DFT results

[HSE06 on r2SCAN+rVV10 geometries] Li/Ta co-doped rocksalt GaN with 12.5% Li and 12.5% Ta on the cation sites, stress-free, one quasi-random Ga36Li6Ta6N48 cell (remark: the same calculation in r2SCAN+rVV10 missed its lab check): energy difference from the wurtzite phase, E − E_wurtzite = 422.0 meV per formula unit
[DFT-LDA] Sr/Si co-doped rocksalt GaN with 4.17% Sr and 4.17% Si on the cation sites, stress-free, one quasi-random Ga44Sr2Si2N48 cell (remark: the same calculation in r2SCAN+rVV10 missed its lab check): energy difference from the wurtzite phase, E − E_wurtzite = 816.4 meV per formula unit
[DFT-LDA] zb-Zn0.67Mg0.33O with 8.33% of the cations replaced by Na and 4.17% of the O sites left vacant for charge compensation, stress-free, one quasi-random Zn28Mg16Na4O46 cell (remark: not checked against measurements): energy difference from the wurtzite phase, E − E_wurtzite = 37.4 meV per formula unit
[r²SCAN] rock salt Zn0.67Mg0.33O with La on 8.33% of the cation sites and compensating vacancies on 4.17% of the cation sites, stress-free, one quasi-random Zn26Mg16La4O48 cell (remark: the same calculation in r2SCAN+rVV10 missed its lab check; a harder search found a lower structure): energy difference from the wurtzite phase, E − E_wurtzite = 72.8 meV per formula unit
[HSE06 on r2SCAN+rVV10 geometries] B3-type ZnS with Ca at 8.33% cation-site occupancy, stress-free, one quasi-random Zn44Ca4S48 cell (remark: not checked against measurements): energy difference from the wurtzite phase, E − E_wurtzite = 1.1 meV per formula unit
[DFT-LDA] rock salt Zn0.67Mg0.33O with Se on 2.08% of the anion sites, stress-free, one quasi-random Zn32Mg16O47Se cell (remark: the same calculation in r2SCAN+rVV10 missed its lab check): energy difference from the wurtzite phase, E − E_wurtzite = 84.6 meV per formula unit
[DFT-LDA] ZnO:Li,Al (4.17 and 4.17 cat%, respectively), layered hexagonal structure with the layers fixed flat, stress-free, one quasi-random Zn44Li2Al2O48 cell (remark: not checked against measurements): energy difference from the wurtzite phase, E − E_wurtzite = 108.2 meV per formula unit
[DFT-LDA] nitrogen-deficient layered hexagonal AlN (no buckling allowed) with Ca at a cation fraction of 6.25% compensated by vacancies at 2.08% of the nitrogen positions, stress-free, one quasi-random Al45Ca3N47 cell (remark: not checked against measurements): energy difference from the wurtzite phase, E − E_wurtzite = 142.8 meV per formula unit
[r²SCAN] zinc blende AlN with Mg on 37.5% of the cation sites and Mo on 12.5% of the cation sites, stress-free, one quasi-random Al24Mg18Mo6N48 cell (remark: not checked against measurements; an electronic state is unsure; a structure has almost no gap, so the k-mesh may be too coarse): energy difference from the wurtzite phase, E − E_wurtzite = 5.3 meV per formula unit
[GGA-PBEsol] cubic zinc-blende AlN with 8.33% of the cations substituted by Mg and 8.33% by Sn, stress-free, one quasi-random Al40Mg4Sn4N48 cell (remark: not checked against measurements): energy difference from the wurtzite phase, E − E_wurtzite = 28.1 meV per formula unit
[r²SCAN] layered hexagonal (held flat) GaN with Ca on 16.7% of the cation sites and Sn on 16.7% of the cation sites, stress-free, one quasi-random Ga32Ca8Sn8N48 cell (remark: not checked against measurements): energy difference from the wurtzite phase, E − E_wurtzite = 325.9 meV per formula unit
[r²SCAN] cubic zinc-blende AlN with 8.33% of the cations substituted by B and 8.33% by Gd, stress-free, one quasi-random Al40B4Gd4N48 cell (remark: not checked against measurements): energy difference from the wurtzite phase, E − E_wurtzite = 51.0 meV per formula unit